DFT results

tetragonal LaY2GaN (P4/mmm)
functional: r2SCAN meta-GGA
stiffness coefficient c11: 175 GPa
stiffness coefficient c12: 52.0 GPa
stiffness coefficient c13: 34.2 GPa
stiffness coefficient c33: 174 GPa
stiffness coefficient c44: 44.6 GPa
stiffness coefficient c66: 71.3 GPa